r2SCAN+U shifted to the HSE06 gap run on Li2MgMn3O8 (P4_332, #212) finished: refractive index n (λ → ∞) = 2.19, ε_inf = 4.80, refractive index at 589 nm = 2.28, reciprocal dispersive power = 18, direct absorption onset at α = 1 μm⁻¹ = 4.13 eV, theoretical absorption onset energy minus bandgap = 0.32 eV
r²SCAN run on Pd2HfSb (P4/mmm, #123) finished: average Bader volume of Pd = 19.4 Å3, average Bader volume of Hf = 13.3 Å3, average Bader volume of Sb = 22.4 Å3
r²SCAN run on Sr2AuZn3 (Fmmm, #69) finished: 400–700 nm absorption cross section per volume of a sphere in water in the small-particle limit = 28 μm²/μm³, 700–1350 nm absorption cross section per volume of a sphere in water in the small-particle limit = 6.6 μm²/μm³
r²SCAN run on Pd5AgAl6 (P2/m, #10) finished: intensity reflection coefficient at 450 nm = 40 %, intensity reflection coefficient at 550 nm = 18 %, intensity reflection coefficient at 633 nm = 82 %, intensity reflection coefficient at 650 nm = 86 %
r2SCAN+rVV10 run on TlIn2PaCl8 (P2/m) finished: enthalpy of formation = -1.59 eV atom⁻¹
r²SCAN run on HfIrCu (Cmcm, #63) finished: elastic constant C44 = 61.4 GPa, elastic constant C55 = 94.2 GPa, elastic constant C66 = 67.1 GPa
r2SCAN+U run on nickel(III) phosphate (NiPO4) (P2_1/c, #14) finished: total magnetic moment per atom = 0.00 μB per atom
r2SCAN+rVV10 run on C14H26N2O10 (P1, #1) finished: shear modulus G = 8.4 GPa, elastic modulus = 21.8 GPa, transverse contraction ratio = 0.31, density ρ = 1.53 g/cm³, K = 16.2 GPa, universal elastic anisotropy (A_U) = 4.7
r²SCAN run on In5Ga2Sn5 (C2/m, #12) finished: absorptive part of the interband relative permittivity at 3 eV = 6.5, absorptive part of the interband relative permittivity at 5 eV = 1.5
HSE06 run on C11H14ClNO (P-1, #2) finished: theoretical bandgap = 4.55 eV
r²SCAN run on Li2HfAl9 (P4/mmm, #123) finished: enthalpy of formation = -0.21 eV atom⁻¹
HSE06 run on SrZn2Br6 (C2/c, #15) finished: theoretical bandgap = 4.71 eV